Simulation summary

[r2SCAN+rVV10 with HSE06 band edges] Pm-3m LuMg(111) on P63/mmc MoSe2(0001) (remark: this method failed a lab check: a barrier's change between two metals on one substrate): φBn = 0.479 eV, φBp = 0.922 eV